Calculated properties

Crystal  Method  Remark  Distance to the nearest Al atom (at the easiest hop's saddle) [Å]  Height above the clean surface's outermost atom (at the easiest hop's saddle) [Å]  Magnitude of its Hirshfeld spin moment (at the easiest hop's saddle) [μB]
isolated W adatom on Al(111) whose top layer contains Ru at a fraction of 1/4  r²SCAN+rVV10  functionals disagree on its spin; the added element's arrangement is assumed  2.53  1.90  3.51